First-principles data

| Compound | Space group | System | Method | Remark | Electron effective mass [electron masses] |
|---|---|---|---|---|---|
| BiSb₅Te₉ | Cm, #8 | sheet, 1-layer-thick film | r²SCAN+D3(BJ) | - | 0.11 |
| ordered Hf₀.₂₅Zr₀.₂₅Ti₀.₅O₂ | Amm2, #38 | - | GGA-PBE | doubtful | 1.05 |
| 2H-WSSe | - | sheet, 3L | GGA-PBE | doubtful: the gap is so narrow that the bands may be inverted | 0.59 |
| ordered Na₃BSe₂.₅S₀.₅ | P1, #1 | - | LDA+SOC | - | 1.27 |